Simulation summary

Compound, Space group, System, measured, Theory, Remark, Result
MnP-type NiSi, Pnma, "(001) surface, 13.8 Å film", -, PET-OMat-S (machine-learned potential), -, surface energy 1.81 J/m²
AlCuAg, -, "(100) film, about 8 Å thick, with Ir for the outermost Ag", -, GGA-PBE, -, work function 4.45 eV
(010)-oriented MoHf surface, Cmmm, 12.3 Å film, -, rev-vdW-DF2, doubtful: it includes the strain energy of another functional's geometry, surface energy 1.89 J/m²
Th4AsP3, Im-3m, "Si dopant on an As site, 1 in 4", -, r²SCAN, -, substitution energy 1.82 eV
TaHfSe4, P2/m, -, -, PBE+D3(BJ), -, density of states within about 0.2 eV of the Fermi level 0.347 states/eV per atom
(10-10)-oriented Zr2HfN3 surface, P-3m1, 8.3 Å film, -, optB88-vdW, doubtful: it includes the strain energy of another functional's geometry, surface energy 2.85 J/m²
iron diantimonide (FeSb2), -, "(010) film, about 13 Å thick", -, GGA-PBEsol, doubtful, work function 4.69 eV
BeTeO4, I-4, "B dopant on a Be site, 1 in 5", -, HSE, -, calculated widest gap near the Fermi level 4.059 eV; calculated gap between filled and empty levels 0.000 eV
TiVRuC, P-3m1, -, -, r²SCAN, -, density of states within about 0.4 eV of the Fermi level 0.660 states/eV per atom; shear modulus (Hill average) 68.34 GPa; Young's modulus (Hill average) 187.4 GPa; elastic constant C11 416.7 GPa; elastic constant C12 160.2 GPa; elastic constant C13 143.6 GPa
(110)-oriented SnSSe surface, Imma, 10.6 Å film, -, LAK, doubtful: it includes the strain energy of another functional's geometry, surface energy 0.31 J/m²
aluminum (Al), -, "(001)-oriented surface, 4.0 Å film", "work function 4.41 eV (fcc, (001) face)", GGA-PBE, -, work function 4.44 eV
(11-20)-oriented ZnCdMg2S4 surface, P3m1, 10.1 Å film, -, GGA-PBE, -, mean distance to the nearest neighbour 2.397 Å; distance between the film's outermost nuclei 8.774 Å; shortest distance between two atoms 2.259 Å